First-principles data

At the r2SCAN+rVV10 level, the Sr3BiN(110)/CsS(101) interface shows a W_sep of 0.648 J/m2, a shortest interfacial contact distance of 3.03 Å and an interface dipole Δ of 1.19 eV.
According to r2SCAN+rVV10, the RbAgO(100)/ilmenite-type CaSnO3(0001) interface has a W_sep of 0.653 J/m2, a shortest interfacial contact distance of 2.21 Å and an interface dipole Δ of -0.0726 eV.
At the r2SCAN+rVV10 level, Fm-3m Pt(100) on P63/mmc Tc(10-10), fit 4 shows a W_sep of 5.71 J/m2, a shortest interfacial contact distance of 2.59 Å and a ΔΦ (Pt relative to Tc) of 1.09 eV.
At the r2SCAN+rVV10 level, Pm-3m ScPd3(100) on Fm-3m TiC(100) shows a W_sep of 2.60 J/m2, a shortest interfacial contact distance of 2.20 Å and a ΔΦ (ScPd3 relative to TiC) of 0.163 eV.
At the DFT (r2SCAN) level, YRh2Si2 (space group I4/mmm) shows an elastic shear modulus of 96 GPa and a Young modulus of 242 GPa.
At the r2SCAN+rVV10 level, Fm-3m Ir(111) on P-3m1 Nd2O2S(0001) shows a shortest interfacial contact distance of 2.12 Å and an interface dipole Δ of 1.72 eV.
According to DFT (r2SCAN), wurtzite InSb (space group No. 186) has a compression modulus of 43 GPa. Measurements on InSb (F-43m) find a bulk modulus of 46.2 GPa.
According to r2SCAN+rVV10, the KTbS2(10-14)/Cs2HgO2(110) interface has a W_sep of 0.519 J/m2, a shortest interfacial contact distance of 2.21 Å and an interface dipole Δ of 1.92 eV.